A (100)-oriented surface of monoclinic MgCd₂Se₃ (#12) (11.8 Å film) was studied in HSE06, where its average nearest-neighbor distance equals 2.621 angstrom, its geometric slab thickness excluding atomic radii equals 10.77 angstrom and its min. internuclear distance equals 2.469 angstrom. A (112̄0)-oriented surface of hexagonal HfZrSbAs (#187) (9.7 Å film) was studied in r²SCAN, where its average nearest-neighbor distance equals 2.659 angstrom, its geometric slab thickness excluding atomic radii equals 8.393 angstrom and its min. internuclear distance equals 2.542 angstrom. A two-dimensional structure of monoclinic Mo₂STe₃ (#12) (2 layers) was studied in r2SCAN+rVV10, where its average nearest-neighbor distance equals 2.562 angstrom, its distance between the outermost atomic planes equals 10.60 angstrom and its mean interlayer distance equals 6.940 angstrom. The (100) surface of TaNi7As2 (I4/mmm) (5.5 Å film) was studied in r²SCAN, where its average nearest-neighbor distance equals 2.360 angstrom, its geometric slab thickness excluding atomic radii equals 3.950 angstrom and its min. internuclear distance equals 2.265 angstrom. A (100)-oriented surface of tetragonal Cs₂PtHgBr₆ (#139) (15.6 Å film) was studied in r²SCAN, where its average nearest-neighbor distance equals 2.732 angstrom, its geometric slab thickness excluding atomic radii equals 15.10 angstrom and its min. internuclear distance equals 2.445 angstrom. Within HSE06+D3, a two-dimensional structure of monoclinic ZrBrCl (#11) (2 layers) is found to have an average nearest-neighbor distance of 2.653 angstrom, a distance between the outermost atomic planes of 10.64 angstrom and a mean interlayer distance of 6.862 angstrom. The (100) surface of W2MoVO8 (Cmm2) (10.2 Å film) was studied in r²SCAN (remark: doubtful), where its average nearest-neighbor distance equals 1.901 angstrom, its geometric slab thickness excluding atomic radii equals 9.455 angstrom and its min. internuclear distance equals 1.773 angstrom. A (0001)-oriented surface of rhombohedral YGa₃ (#166) (9.2 Å film) was studied in r²SCAN, where its average nearest-neighbor distance equals 2.781 angstrom, its geometric slab thickness excluding atomic radii equals 6.806 angstrom and its min. internuclear distance equals 2.670 angstrom.